Computed values

With transition-state theory on ωB97M-V//r2SCAN+rVV10, we obtain for bis(ethylcyclopentadienyl)ruthenium adsorbed on a full inhibitor layer of tris(dimethylamino)(methyl)silane (bound by SiMe(NMe2)3 + H* → SiC5H15N2* + C2H7N; 0.7 per nm²) on methylated amorphous SiO2 (a model of SiOCH), with 2.8 Si-CH3 and 1.4 OH per nm² (1.45 nm² cell) (remark: not checked against measurements; one patch of a glass that a learned potential made; the slab may have a lower form; with estimated vibrations) an Arrhenius desorption activation energy of the intact molecule at 250 °C of 0.70 eV, a log10 of the rate constant for non-dissociative desorption in s⁻¹ at 150 °C of 9.9, a log10 of the rate constant for non-dissociative desorption in s⁻¹ at 250 °C of 11.5 and a log10 of the rate constant for non-dissociative desorption in s⁻¹ at 350 °C of 12.6.